crystal & space group & theory & arithmetic mean of the Voigt and Reuss shear moduli [GPa] & Hill-averaged Young's modulus [GPa] & elastic stiffness constant C11 [GPa] & elastic stiffness constant C12 [GPa] & elastic stiffness constant C13 [GPa] & elastic stiffness constant C33 [GPa] \\
\hline
Hf2Si3C5 & I-4m2 & MACE-MPA-0 (machine-learned potential) & 46.18 & 127.5 & 322.7 & 59.26 & 146.4 & 253.9 \\